DFT results

| crystal | space group | case | functional | surface energy [J/m2] |
|---|---|---|---|---|
| Fe5Pt | Cmmm | (021) surface | DFT (r2SCAN) | 2.4 |
| C6O3N6(110) surface | P21 | - | r2SCAN+rVV10 | 0.2 |
| Ag4BaTe3(010) surface | Cmcm | - | r2SCAN+rVV10 | 0.4 |
| TbLiS2(0001) surface | R-3m | - | DFT (r2SCAN) | 0.4 |
| Fe5Ir | Cmmm | (201) surface | DFT (r2SCAN) | 2.6 |
| Li4Ba3As4 | Immm | (121) surface | r2SCAN+rVV10 | 0.7 |
| Nb2AuAl3 | P63/mmc | (10-10) surface | r2SCAN+rVV10 | 2.3 |
| NiCaGe2(111) surface | Cmcm | spin polarisation off | DFT (r2SCAN) | 1.0 |
| Au4Ca5(102) surface | P21/c | - | r2SCAN+rVV10 | 0.8 |
| CdNi6Y12(111) surface | Im-3 | - | DFT (r2SCAN) | 1.1 |
| Cd4Er(100) surface | Imma | - | DFT (r2SCAN) | 0.8 |
| SnCd2GeP4(103) surface | I-4 | - | DFT (r2SCAN) | 0.8 |
| Zn4Y3Si4(121) surface | Immm | - | DFT (r2SCAN) | 0.9 |
| Zn2Ca2Si3(112) surface | Cmcm | - | DFT (r2SCAN) | 0.7 |
| Hg2MgSe3(132) surface | Imm2 | - | r2SCAN+rVV10 | 0.4 |
| Ti2MgO4(023) surface | Cmcm | - | r2SCAN+rVV10 | 1.5 |
| HgAg2SiSe4(110) surface | Pmn21 | - | DFT (r2SCAN) | 0.2 |
| LiCaTa2O6F | Imma | (010) surface | DFT (r2SCAN) | 1.6 |
| Ti2Sc2O7(110) surface | C2/c | - | DFT (r2SCAN) | 1.0 |
| Zn2CdCaSe4(103) surface | I-42m | - | r2SCAN+rVV10 | 0.6 |
| Zr8O3N(11-1) surface | P2/m | - | DFT (r2SCAN) | 2.0 |
| SnIn4Se4(210) surface | Pa-3 | - | DFT (r2SCAN) | 0.5 |
| GaLiK2F6(111) surface | Fm-3m | - | DFT (r2SCAN) | 0.5 |
| NiCoLaAs2(103) surface | I-4m2 | - | DFT (r2SCAN) | 0.8 |